First-principles data

1. a free-standing (011) film of 5 cation layers cut from monoclinic (P21/c) HfO2, bare: HSE06 on r²SCAN+rVV10 geometries (remark: not checked against measurements; the k-mesh can miss a band edge) electron affinity χ referenced to the bulk CBM on the side with the higher vacuum level 2.05 eV, Eea relative to the bulk conduction-band edge (face with the lower vacuum energy) 1.44 eV
2. unsupported (001) nanosheet comprising 6 cationic layers of orthorhombic Pca21-Hf0.5Zr0.5O2, polar axis c, Hf and Zr in alternate planes, with 1 × (O replaced by N on the positive face and H⁺ added on the negative face) per 26 Å² cell: one-shot HSE06 on r²SCAN+rVV10 orbitals and geometries (remark: not checked against measurements; sensitive to the arrangement of H; the k-mesh can miss a band edge) electron affinity (EA) based on the bulk conduction band edge, on the face with positive polarisation charge 3.09 eV, electron affinity of the P− face measured from the bulk EC 1.56 eV
3. free-standing (100) slab of tetragonal (P42/nmc) ZrO2 with 8 cation layers, Miller indices referred to a 3.6 × 3.6 × 5.2 Å cell, 3 HCl adsorbed per 37 Å² surface cell on each side: one-shot HSE06 on r²SCAN+rVV10 orbitals and geometries (remark: not checked against measurements; some molecules are loosely bound and turn easily; sensitive to the arrangement of H; the k-mesh can miss a band edge) bulk-referenced electron affinity (average of the two surfaces) 3.49 eV
4. a free-standing (100) film of 5 cation layers cut from body-centred tetragonal (P42/mnm) ZnO, indexed on a 5.5 × 5.5 × 3.3 Å cell, bare: r²SCAN+rVV10 (remark: not checked against measurements; the k-mesh can miss a band edge) bulk-referenced electron affinity (average of the two surfaces) 4.91 eV
5. a free-standing (001) film of 7 cation layers cut from brookite (Pbca) TiO2, indexed on a 9.2 × 5.4 × 5.1 Å cell, bare: one-shot HSE06 on r²SCAN+rVV10 orbitals and geometries (remark: not checked against measurements; one-shot gaps come out too wide in this compound; the k-mesh can miss a band edge) average electron affinity (EA) of the top and bottom surfaces 3.91 eV, calculated E_gap (counting any surface states) 4.32 eV